Computed values

KVSe₂ (space group P6₃/mmc, No. 194), in the unit cell of KNbSe₂ by r²SCAN -> calculated direct band gap 0.489 eV
Ag4SiCO6 (space group Pm) by GGA-PBEsol -> spectral reflectance at 589 nm 20.88 %, real refractive index (589 nm) 2.617, imaginary refractive index (589 nm) 0.386, real refractive index (193 nm) 1.943, imaginary refractive index (193 nm) 1.137
TaCo₂Al₅ (space group I4/mmm, No. 139) by MS-PBEl -> near-Fermi-level density of states (DOS, window half-width ≈ 0.2 eV) 0.161 states/eV per atom
LaPdPtGe₂ (space group I4̄m2, No. 119) by r²SCAN+SOC -> near-Fermi-level density of states (DOS, window half-width ≈ 0.2 eV) 0.564 states/eV per atom
Sc₂PtCu₂ (space group I4/mmm, No. 139), uniaxial strain ε = -2.4% along [110] by PET-OMat-S (machine-learned potential) -> elastic strain energy 4.937 meV atom⁻¹, uniaxial normal stress (compression negative) -4.030 GPa
HfPb₂ (space group Cmcm, No. 63) by LAK (remark: doubtful) -> near-Fermi-level density of states (DOS, window half-width ≈ 0.2 eV) 0.348 states/eV per atom
PtSiS (space group Pca2₁, No. 29) by r²SCAN -> heat of formation -0.83 eV/atom
4H-SiC, P63mc starting geometry by GFN1-xTB (tight binding) -> calculated band-gap energy 2.42 eV; vs experiment: band gap 3.26 eV (4H, below 5 K)